{"compound": "pristine Ni(111)", "system": "surface Ni atom (bonded to 9 Ni, and to Mo of the adsorbate; 0.2 Å below the adsorbate-free surface's top heavy atom) beside the adsorbed product of the step MoCl5 → MoCl4* + Cl*, coverage 1.20 × 10¹⁴ cm⁻²", "method": "r²SCAN+rVV10", "remark": "the product may have lower forms", "shortest bond length Ni-Ni [Å]": 2.31, "longest bond length Ni-Ni [Å]": 2.49, "bond length Ni-Mo (to the adsorbate) [Å]": 2.27}